{"formula": "MnTiF6", "sg": "P-1", "case": "-3% biaxial strain in the (010) plane, other dimensions held", "xc": "HSE12s", "calculated VBM–CBM gap [eV]": 4.11}
{"formula": "CaGeLi₂", "sg": "Fm-3m, #225", "xc": "vdW-DF-C09", "V/N [Å3/atom]": 17.7}
{"formula": "Co₂La₆Ni", "sg": "P-31m, #162", "xc": "r²SCAN", "calculated VBM–CBM gap [eV]": 0.00}
{"formula": "MgPb₄Se₂Te₃", "sg": "I4mm, #107", "xc": "GFN1-xTB (tight binding)", "V/N [Å3/atom]": 27.1}
{"formula": "CuInMgNi", "sg": "F-43m, #216", "xc": "PET-OMat-S (machine-learned potential)", "remark": "without LO-TO splitting", "highest optical phonon frequency at Γ [cm^-1]": 258}
{"formula": "Cl₆NiRa", "sg": "R-3m, #166", "case": "with the lattice vectors of RaPdCl₆", "xc": "r²SCAN", "elastic constant C33 [GPa]": 62.13, "elastic constant C44 [GPa]": 8.77, "Poisson's ratio (Hill)": 0.316, "longitudinal wave velocity of the polycrystalline aggregate [km s⁻¹]": 2.735, "transverse elastic wave velocity in the polycrystal [km s⁻¹]": 1.418, "ΘD (elastic) [K]": 158.6}
{"formula": "Ba₂HfNbO₆", "sg": "Fm-3m, #225", "case": "biaxially strained by +3% in the (111) plane", "xc": "r²SCAN", "cell parameter a [angstrom]": 8.368, "mass density [g/cm^3]": 7.292, "average nearest-neighbor distance [angstrom]": 2.239, "shortest bond length from O to its first coordination sphere [angstrom]": 2.070, "maximum distance from O to its first-shell neighbors [angstrom]": 2.114, "εzz (z normal to the (111) plane) [%]": -2.239}
{"formula": "Pb₃S₂Te", "sg": "P6₃mc, #186", "xc": "r²SCAN", "V/N [Å3/atom]": 37.5}
{"formula": "Sb₄Zr₅", "sg": "P6₃/mcm, #193", "case": "biaxially strained by -1% in the (11-20) plane", "xc": "rSCAN", "electronic density of states near the Fermi level (within about 0.4 eV) [states/eV per atom]": 0.562}
{"formula": "Ta3NbFe4Co4Ga4", "sg": "P-43m", "case": "+3% biaxial strain in the (111) plane", "xc": "MVS", "net magnetic moment μ [μB per atom]": 0.64}
{"formula": "AuCl₃ (auric chloride)", "sg": "P2₁/c, #14", "case": "biaxially strained by +0.75% in the (001) plane", "xc": "HSE06+D3(BJ)", "calculated direct band gap [eV]": 2.526, "median energy of optical excitations [eV]": 6.033}
{"formula": "O₆RuSrTe", "sg": "P312, #149", "xc": "GGA-PBEsol", "elastic constant C44 [GPa]": 41.95, "largest local magnetic moment (spin contribution) [μ_B]": 1.447, "Poisson's ratio (Hill)": 0.307, "longitudinal wave velocity of the polycrystalline aggregate [km s⁻¹]": 5.475, "transverse elastic wave velocity in the polycrystal [km s⁻¹]": 2.887, "ΘD (elastic) [K]": 397.6}
{"formula": "AsB₂Sb", "sg": "R3m, #160", "xc": "SG4", "bulk elastic modulus [GPa]": 123}
{"formula": "Ca₂CdO₃", "sg": "P-3m1, #164", "case": "with the lattice vectors of Ca₂MgO₃", "xc": "GW (G0W0 from r²SCAN)", "calculated VBM–CBM gap [eV]": 4.78}
{"formula": "Ti10Zn8AlGa", "sg": "I4/mmm", "xc": "WC", "remark": "doubtful: it includes the strain energy of another functional's geometry", "ΔEf [eV/atom]": -0.32}
{"formula": "BiCu₂Ni₆SbSn₄", "sg": "P1, #1", "xc": "r²SCAN", "electronic density of states near the Fermi level (within about 0.4 eV) [states/eV per atom]": 0.447}
{"formula": "CCrHfN", "sg": "Imma, #74", "xc": "GAM", "electronic density of states near the Fermi level (within about 0.4 eV) [states/eV per atom]": 0.347, "spin polarization P close to the Fermi level [%]": 64.81, "largest local magnetic moment (spin contribution) [μ_B]": 2.810}
{"formula": "Cs₃O₂PS₂", "sg": "Imm2, #44", "xc": "DFT-LDA", "remark": "doubtful: it includes the strain energy of another functional's geometry", "ΔEf [eV/atom]": -1.77}
{"formula": "SnTe₂ (tin ditelluride)", "sg": "P-6m2, #187", "xc": "GGA-PBEsol", "remark": "doubtful", "electronic density of states near the Fermi level (within about 0.4 eV) [states/eV per atom]": 0.574}
{"formula": "CoFe₉Pt₂", "sg": "C2/m, #12", "case": "biaxially strained by +1.5% in the (001) plane", "xc": "GGA-PBEsol", "electronic density of states near the Fermi level (within about 0.4 eV) [states/eV per atom]": 0.842, "spin polarization P close to the Fermi level [%]": -49.77, "largest local magnetic moment (spin contribution) [μ_B]": 2.727, "strain energy [meV per atom]": 6.096, "mean in-plane stress (negative in compression) [GPa]": 5.247}
{"formula": "FeSn₂ (iron distannide)", "sg": "I4/mcm, #140", "case": "sheared by +1.5% between the [100] and [001] axes", "xc": "r²SCAN", "net magnetic moment μ [μB per atom]": 0.60}
{"formula": "Co₂CrGaO₆", "sg": "R3, #146", "case": "biaxially strained by +1.6% in the (0001) plane, cell otherwise fixed", "xc": "GGA-PBEsol", "largest local magnetic moment (spin contribution) [μ_B]": 2.563, "median energy of optical excitations [eV]": 1.282, "strain energy [meV per atom]": 7.601, "mean in-plane stress (negative in compression) [GPa]": 8.725}
{"formula": "Co₄P₄SSe₃", "sg": "R3, #146", "xc": "GGA-PBEsol", "reciprocal of the direction-averaged inverse hole effective mass [mₑ]": 0.424}
{"formula": "FeGa₅La", "sg": "P4/mmm, #123", "case": "with the lattice vectors of UFeGa₅", "xc": "GGA-PBEsol", "average nearest-neighbor distance [angstrom]": 2.579, "average nearest-neighbor distance at the 14-coordinate La site [angstrom]": 3.007}
{"formula": "CoNi₃Ru₆", "sg": "P4mm, #99", "case": "biaxially strained by -3.6% in the (001) plane", "xc": "GGA-PBEsol", "remark": "doubtful", "largest local magnetic moment (spin contribution) [μ_B]": 0.691}
{"formula": "Co₅In₂Ni", "sg": "R3m, #160", "case": "biaxially strained by -1% in the (10-10) plane", "xc": "GGA-PBEsol", "V/N [Å3/atom]": 13.0}
{"formula": "Ga2AlN3", "sg": "P3m1", "case": "-2% biaxial strain in the (0001) plane", "xc": "GGA-PBEsol", "strain energy [meV per atom]": 13.35, "mean in-plane stress (negative in compression) [GPa]": -9.437}
{"formula": "CuIrMo₄TaW", "sg": "Pmm2, #25", "xc": "MACE-MPA-0 (machine-learned potential)", "remark": "without LO-TO splitting", "highest optical phonon frequency at Γ [cm^-1]": 185}
{"formula": "CsMg3ZnPAs2", "sg": "Pmm2", "case": "-1.5% biaxial strain in the (010) plane, other dimensions held", "xc": "HSE", "electron band mass [mₑ]": 0.32}
{"formula": "SiGe", "sg": "P-6m2", "case": "-0.75% biaxial strain in the (10-10) plane", "xc": "DFT-LDA", "calculated VBM–CBM gap [eV]": 0.27, "measured": "Si0.5Ge0.5 (alloy, amorphous): optical gap 1.45 eV (film, hydrogenated a-Si,Ge:H, about 50 at.% Ge, glow discharge, Tauc plot)"}
{"formula": "C₂H₆Hg₂O₆Te₂", "sg": "C2/c, #15", "case": "at 6 gigapascals", "xc": "rVV10", "electron band mass [mₑ]": 0.51}
{"formula": "IrPdSr", "sg": "Imma, #74", "xc": "GGA-PBEsol", "bulk elastic modulus [GPa]": 129}